r2SCAN+rVV10 gives a surface Zn atom (bonded to 4 O; 1.2 Å below the adsorbate-free surface's top heavy atom; one of 4 alike) beside reacted SiMe3Cl (split into C3H9Si (on O) and Cl (on Zn)) on hydroxyl-terminated wurtzite ZnO(0001) with bridging OH at a surface density of 5.6 nm⁻² (surface concentration Γ = 0.92 nm⁻²) (remark: the slab has an unscreened polarization field; other products may be lower) a shortest Zn–O bond of 1.98 Å and a Zn-O bond length (max) of 2.13 Å. ωB97M-V//ωB97X-D3(BJ) predicts that the gas-phase oxidative addition Rh(MeCp) + SiH2Cl2 → Rh(SiH2Cl)(MeCp)Cl (remark: this method missed its lab check on activation energies) has a ΔH$_{TS}$ (298 K, singlet, step 2 of 2, vs. separated reactants) of -121.5 kJ mol⁻¹. r2SCAN on r2SCAN+rVV10 geometries predicts that one Kr atom in AlN glass (at the minimum-energy site of one simulation cell, centre 0.79 Å from the closest atom of the guest-free glass, closest contact Kr···Al = 2.55 Å) (remark: not checked against measurements; a learned potential made the glass; bonds of the glass change) has an incorporation energy E$_{inc}$ (free-gas reference, negative means bound) of 3.95 eV. HSE06 on r2SCAN geometries gives an H atom (neighbours Zn at 1.83 Å (which has 3 O), Ga at 1.85 Å (4 O), Zn at 1.87 Å (3 O); nearest O at 2.40 and 2.70 Å) at an O vacancy holding two H (charge +2; as one H on metal and a hydroxyl; the missing O was bonded to 1 Ga and 3 Zn; nearest metals Ga at 1.9 Å, Zn at 1.9 Å, Zn at 2.1 Å, Zn at 2.8 Å and Zn at 3.3 Å) in a-Ga-Zn-O (cation ratio Ga:Zn = 1:2) (remark: such values missed their lab check, which had only other elements; a learned potential made the glass) a C_Q (e²qQ/h) of ²H of 0.032 MHz and a quadrupolar asymmetry of 0.79. r2SCAN+rVV10 gives polar orthorhombic (Pca21) HfO2 with Y on 6.25% of the cation sites and Ta on 6.25% of the cation sites ((001) film at 0% biaxial strain, one quasi-random Hf28Y2Ta2O64 cell) an effective coordination number of O of 3.4 and an average bond distance of O to its bonded neighbors of 2.129 Å. HSE06 on r2SCAN geometries gives an H atom (of a hydroxyl; nearest O at 1.011 and 1.63 Å; its O has In at 2.10 Å (which has 5 O), Ga at 2.22 Å (5 O), In at 2.28 Å (7 O)) at interstitial H (charge -1; as a hydroxyl; nearest metals In at 2.4 Å, Zn at 2.5 Å, Ga at 2.6 Å, Zn at 2.9 Å and In at 3.0 Å) in amorphous InGaZnO4 (remark: such values missed their lab check, which had only other elements; a learned potential made the glass; the structure isn't a minimum in HSE06; it may ionize in a larger cell; metals trap two of the electrons, and in HSE06 such forms are almost never as stable as charge +1) a C_Q (e²qQ/h) of ²H of 0.172 MHz and a quadrupolar asymmetry of 0.12. ωB97M-V//ωB97X-D3(BJ) gives the reaction of SiH$_{3}$N(CH$_{3}$)$_{2}$ with SiH$_{4}$ to form CH$_{3}$N(CH$_{3}$)SiH$_{2}$SiH$_{3}$ and H$_{2}$ in the gas phase a quantum tunnelling correction factor at 100 °C from the Eckart model for the highest transition state of 3.1, a quantum tunnelling correction factor at 200 °C from the Eckart model for the highest transition state of 1.9, a quantum tunnelling correction factor at 300 °C from the Eckart model for the highest transition state of 1.5 and a quantum tunnelling correction factor at 400 °C from the Eckart model for the highest transition state of 1.3. harmonic transition-state theory on rev-vdW-DF2 gives the bond-breaking step that turns adsorbed SiICH2CHCH2 into adsorbed SiCH2CHCH2 plus iodine adatom on Ni/Si-terminated NiSi(111) (remark: this method missed its lab check on barriers; a pose that displaces a surface atom is lower; the saddle has no imaginary mode on a rigid slab; the surface itself rearranges) a common logarithm of the rate constant of the back reaction in s⁻¹ per site, at 300 °C and unit coverages of 10.6. rev-vdW-DF2 predicts that the reaction Ru(CH2CHCHCH2)(PhEt)* → Ru(CH2CHCHCH2)* + PhEt* on Ru(10-11) (PhEt: ethylbenzene) (remark: this method puts whole depositions too far uphill) has a reaction energy for separately adsorbed reactants and products of -0.35 eV. CCSD(T)//PBE0-D3(BJ) predicts that the gas-phase reaction ZnHEt → ZnH + Et (remark: the same calculation in ωB97M-V missed its lab check) has a bond dissociation enthalpy at 298 K of 298.5 kJ mol⁻¹. scalar-relativistic LDA gives a free pair of neutral neon and cesium atoms (zero of energy at infinitely separated atoms, lowest electronic state obtained) (remark: not checked against measurements) an interatomic potential at 2 Å of 2.322 eV, an interatomic potential at 2.2 Å of 1.019 eV, an interatomic potential at 2.4 Å of 0.413 eV, an interatomic potential at 2.6 Å of 0.147 eV, an interatomic potential at 2.8 Å of 0.037 eV and an interatomic potential at 3 Å of -0.005 eV. r2SCAN+rVV10 gives atomic Cl adsorbed on dried amorphous SiO2, with strained, exposed Si and 1.4 free OH per nm² (at an adsorbate coverage of 0.69 per square nanometre) (remark: one small patch, and a learned potential made the glass; the surface is metastable, as it has a lower form) a net QTAIM charge of the adsorbate of -0.76 e, a change in vacuum level on adsorption of 0.24 eV and an absolute Hirshfeld spin moment of the adsorbate of 0.03 μ_B. rev-vdW-DF2 predicts that the clean GaAs(110) surface with an adsorbed Co_3 cluster (best structure found, including reacted configurations) (remark: the same calculation in r2SCAN+rVV10 missed its lab check; an atom lies within the surface; it reacts with the surface, and a lower structure may well be missing; its magnetic state differs between methods) has a cluster binding energy per atom vs. separated adatoms on the surface (positive = bound) of 0.63 eV, an energy per atom relative to the bulk metal of 1.18 eV and a per-atom atomization energy of the supported cluster, to free atoms and the bare surface of 3.99 eV. r2SCAN+rVV10 gives a vacuum-separated Hf$_{0.5}$Zr$_{0.5}$O$_{2}$ (111) slab containing 5 cation planes and constructed from the non-centrosymmetric orthorhombic structure (space group Pca2_1) (P along c, Hf and Zr ordered on alternate planes, F⁻ adsorption on the positive side and F-for-O substitution on the negative side, 2 of each per 45 Å²) (remark: not checked against measurements; it may have no barrier to the lower form; only metastable) an electron potential energy in vacuum outside the positive polar surface minus that outside the negative one of 0.12 eV and an IP − IP_bare (each from the bulk valence band edge and averaged over both faces) of -0.66 eV. optB88-vdW//r2SCAN+rVV10 gives tetrakis(dimethylamido)hafnium adsorbed on a full inhibitor layer of methanethiol (bound by MeSH → CH3S* + ½ H2; 8.1 per nm²) on bare (110) face of tungsten (lateral cell area: 1.48 nm²) (remark: not checked against measurements) an adsorption energy for molecular (undissociated) adsorption, negative if favourable of -0.94 eV. scalar-relativistic r2SCAN gives an isolated pair of neutral He and In atoms (lowest electronic state found, the interaction energy over the bare nuclei's repulsion) (remark: not checked against measurements) a V(r)/[Z₁Z₂e²/(4πε₀r)] at a separation of 0.3 Å of 0.183, a V(r)/[Z₁Z₂e²/(4πε₀r)] at a separation of 0.35 Å of 0.148, a V(r)/[Z₁Z₂e²/(4πε₀r)] at a separation of 0.4 Å of 0.119, a V(r)/[Z₁Z₂e²/(4πε₀r)] at a separation of 0.45 Å of 0.0969, a V(r)/[Z₁Z₂e²/(4πε₀r)] at a separation of 0.5 Å of 0.0800 and a V(r)/[Z₁Z₂e²/(4πε₀r)] at a separation of 0.6 Å of 0.0566.